First-principles data

anti-CdCl2-type Y2C | r2SCAN+rVV10 | real relative permittivity (n² − k²) at 633 nm 3.4 | absorptive part ε2 of the complex permittivity for 633 nm light 11
Al2Pd6Ti (space group C2/m, monoclinic) | r²SCAN | real relative permittivity (n² − k²) at 633 nm -5.5 | absorptive part ε2 of the complex permittivity for 633 nm light 27
Au9CuMg2 (space group P4/mmm, tetragonal) | r²SCAN | real relative permittivity (n² − k²) at 633 nm -11 | absorptive part ε2 of the complex permittivity for 633 nm light 4.0
Zn2Au4Ca3 (space group C2/m, monoclinic) | r²SCAN | real relative permittivity (n² − k²) at 633 nm -8.7 | absorptive part ε2 of the complex permittivity for 633 nm light 14
SnPd4Sb3 (space group Imm2, orthorhombic) | r²SCAN | real relative permittivity (n² − k²) at 633 nm -14 | absorptive part ε2 of the complex permittivity for 633 nm light 17
Zr2TeSe2 (space group Immm, orthorhombic) | r2SCAN+rVV10 | real relative permittivity (n² − k²) at 633 nm 8.2 | absorptive part ε2 of the complex permittivity for 633 nm light 13
Ba2Pt4Ga3Sb (space group P-4m2) | r²SCAN | real relative permittivity (n² − k²) at 633 nm -9.7 | absorptive part ε2 of the complex permittivity for 633 nm light 17
Sc4RhGa12 (space group Im-3m) | r²SCAN | real relative permittivity (n² − k²) at 633 nm -2.5 | absorptive part ε2 of the complex permittivity for 633 nm light 20
AgCuPt (space group I4mm, tetragonal) | r²SCAN | real relative permittivity (n² − k²) at 633 nm -6.8 | absorptive part ε2 of the complex permittivity for 633 nm light 20
Al5Zn3Ca2 (space group P-4m2, tetragonal) | r²SCAN | real relative permittivity (n² − k²) at 633 nm -3.0 | absorptive part ε2 of the complex permittivity for 633 nm light 34
Y3Rh9In3Si2 (space group P-62m) | r²SCAN | real relative permittivity (n² − k²) at 633 nm -3.5 | absorptive part ε2 of the complex permittivity for 633 nm light 20
NiWP (space group P-62m, hexagonal) | r²SCAN | real relative permittivity (n² − k²) at 633 nm 4.3 | absorptive part ε2 of the complex permittivity for 633 nm light 17
Sn4In2Ba3 (space group C2/m, monoclinic) | r²SCAN | real relative permittivity (n² − k²) at 633 nm 11 | absorptive part ε2 of the complex permittivity for 633 nm light 22
PtNiTe2 (space group R3m, rhombohedral) | r2SCAN+rVV10 | real relative permittivity (n² − k²) at 633 nm -11 | absorptive part ε2 of the complex permittivity for 633 nm light 17
Pt2La3Ca (space group Pmc2_1, orthorhombic) | r²SCAN | real relative permittivity (n² − k²) at 633 nm -6.9 | absorptive part ε2 of the complex permittivity for 633 nm light 15
SrGe3 (space group I4/mmm, tetragonal) | r²SCAN | real relative permittivity (n² − k²) at 633 nm -5.6 | absorptive part ε2 of the complex permittivity for 633 nm light 15